formula, symmetry, case, functional, remark, result
HfSn2Se5Te, Cm, on the lattice of HfPt2Se5Te, r2SCAN+rVV10, without LO-TO splitting, highest zone-center phonon 254 cm⁻¹
Al2InP3, No. 44, -, DFT (LDA), -, hole mass (harmonic mean over directions) 0.317 m_e